Computed values

[r²SCAN molecular dynamics] reconstructed clean m-HfO2(001) surface, recoil ejection of O from the surface, one trajectory with 13.89 eV imparted along the outward normal to O lying 2.13 Å below the uppermost atom and held to the surface by 4 O-Hf bonds, 1.06 nm² surface cell at 0 K: normal translational energy En of O at time 39.92 fs = 2.31 eV, normal translational energy En of O at time 50.64 fs = 1.45 eV, normal translational energy En of O at time 63.73 fs = 0.98 eV, normal translational energy En of O at time 79.03 fs = 0.74 eV
[r²SCAN molecular dynamics] bare bixbyite In2O3(111), recoil ejection of O from the surface, one trajectory with 7.58 eV imparted along the outward normal to O lying 1.36 Å below the uppermost atom and held to the surface by 4 O-In bonds, 1.78 nm² surface cell at 0 K: normal translational energy En of O at time 5.68 fs = 7.23 eV, normal translational energy En of O at time 11.63 fs = 6.12 eV, normal translational energy En of O at time 17.13 fs = 4.62 eV, normal translational energy En of O at time 25.12 fs = 2.68 eV, normal translational energy En of O at time 35.67 fs = 1.55 eV, normal translational energy En of O at time 48.65 fs = 1.00 eV